DFT results

At the r²SCAN level, CaRh2Sn [P4/mmm] shows an ε2^inter(0.5 eV) of 27, an ε2^inter(0.75 eV) of 45, an ε2^inter(1 eV) of 44, an ε2^inter(1.25 eV) of 30, an ε2^inter(1.5 eV) of 26 and an ε2^inter(2 eV) of 23.
According to r2SCAN+rVV10, La4SbP2Se [P2/m] has an ε2^inter(3 eV) of 7.9 and an ε2^inter(5 eV) of 7.6.
At the r²SCAN level, Os4Al13 [C2/m] shows an ε2^inter(3 eV) of 12 and an ε2^inter(5 eV) of 18.
At the r2SCAN+rVV10 level, K2TlAs [Pbcm] shows an ε2^inter(0.5 eV) of 7.6, an ε2^inter(0.75 eV) of 4.6, an ε2^inter(1 eV) of 5.8, an ε2^inter(1.25 eV) of 6.0, an ε2^inter(1.5 eV) of 5.0 and an ε2^inter(2 eV) of 6.3.